[DFT (PBEsol)] diffusion of the O interstitial or interstitialcy along the Σ5 (310)[001] symmetric tilt grain boundary in rock-salt TiN (remark: not checked against measurements): migration barrier along [001] = 2.61 eV, migration barrier along [1-30] = 2.78 eV, minimum migration barrier over directions, relative to the bulk value = 1.77 eV, migration barrier in the easiest direction minus the bulk's, plus the segregation energy = -2.84 eV
[DFT (r2SCAN)] Ti₂CN (I4₁/amd), vanadium hopping between interstitial positions, an ordered alloy (remark: not checked against measurements): migration energy along [100] = 0.66 eV, activation energy for migration in three dimensions = 1.01 eV, solution energy at the highest saddle point, relative to bulk V = 8.09 eV
[DFT (r2SCAN)] diffusion of the pair of substitutional Mg and a vacancy on Si sites along the Σ11 (113)[1-10] symmetric tilt grain boundary in fluorite NiSi2 (remark: not checked against measurements): migration barrier along [1-10] = 2.18 eV, migration barrier along [33-2] = 3.10 eV, minimum migration barrier over directions, relative to the bulk value = 0.80 eV, migration barrier in the easiest direction minus the bulk's, plus the segregation energy = -0.33 eV
[DFT (PBEsol)] wurtzite BeO (P63mc), Mo migration by the interstitial mechanism, path: the lowest for long-range travel within one plane, charge +2 (remark: not checked against measurements): migration energy = 1.57 eV, activation volume for migration (positive when the barrier increases with pressure) = -0.8 Å³